Computed values

[DFT-HSE06] tetragonal RbScF₂Cl₂ in P4/mmm, tetragonal: calculated band gap = 6.12 eV
[r2SCAN-L] hexagonal MgZnSn in P6₃/mmc, hexagonal: calculated band gap = 0.00 eV
[DFT-PBEsol] tetragonal TiMnGa in I4mm, tetragonal: lowest zone-centre optic mode frequency (negative when imaginary) = 200.1 cm-1
[DFT-r2SCAN] trigonal BeZn₅S₆ in P3m1, trigonal (remark: doubtful): mean κ_lat (T = 300 K) = 18.32 W m-1 K-1, basal-plane (⊥ c) lattice thermal conductivity at T = 300 K = 19.54 W m-1 K-1, average lattice thermal conductivity of the isotopically pure crystal at 300 K = 19.78 W m-1 K-1